Simulation summary

rev-vdW-DF2 run on 2H-WTe₂, at 1 GPa finished: V/N = 24.8 Å3/atom
SOGGA run on t-LaVO₄, -1% uniaxial strain along [100] finished: m_e* = 1.17 m₀